Computed values

According to r2SCAN+rVV10, an O atom (bonded to H and C; donating an H bond to O) of intact adsorbed acetic acid on hydroxylated (-111) surface of monoclinic HfO2 (2.3 terminal OH/nm², 2.3 bridging OH/nm², 2.3 H2O/nm²) (coverage 0.76 per nm²) (remark: at best metastable, as a reacted form is lower) has a bonded O–H distance of 1.08 Å, a bonded O–C distance of 1.28 Å, a H···A contact length of the donated hydrogen bond (A = O) of 1.37 Å and a perpendicular height above the outermost heavy atom of the adsorbate-free substrate of 0.9 Å.
At the r2SCAN+rVV10 level, a surface O atom (bonded to H and 2 Zn; donating an H bond to O; 0.1 Å above the adsorbate-free surface's top heavy atom) beside intact adsorbed H2O on hydroxyl-terminated wurtzite ZnO(0001) with bridging OH at a surface density of 5.6 nm⁻² (coverage 0.92 per nm²) (remark: the slab has an unscreened polarization field; a bond of the surface opens) shows a bonded O–H distance of 0.97 Å, a bonded O–Zn distance of 2.03 Å and a H···A contact length of the donated hydrogen bond (A = O) of 2.05 Å.
According to r2SCAN+rVV10, a surface O atom (bonded to H and Si, and to Al of the adsorbate; donating an H bond to O; level with the adsorbate-free surface's top heavy atom) beside intact adsorbed AlMe3 on α-quartz-type SiO2(10-10) with a vicinal silanol density of 7.6 per nm² (coverage 0.76 per nm²) has a bonded O–H distance of 1.01 Å, a bonded O–Si distance of 1.64 Å, an O–Al bond length to the adsorbate of 1.97 Å and a H···A contact length of the donated hydrogen bond (A = O) of 1.56 Å.